Calculated properties

| crystal | case | functional | remark | (+4/+2) charge transition level above the a-In3GaZn2O8 VBM [eV] |
|---|---|---|---|---|
| an O vacancy with added 2 H near the interface of amorphous HfO2 on amorphous In3GaZn2O8 | 0.0 Å into the amorphous HfO2 from interface 2 | DFT-HSE06 | one site in one model; one charge is only metastable; the glass itself may hold the carrier; the passivant doesn't stay bonded at the defect; a nearby site is lower; a lower state of another sort isn't counted; includes a wider rearrangement of the stack; this method missed its lab check | 2.38 |